First-principles data

Formula; Space group; Case; Theory; Cell volume per atom [Å³ per atom]
Cu1 La4 O7; C2/m; under uniaxial strain of -1.6% in the [100] direction; GGA-PBEsol; 14.7
Ba3 Ge2 O6 Sr1; P-3m1; +1% (10-10) biaxial strain; HSE06; 18.8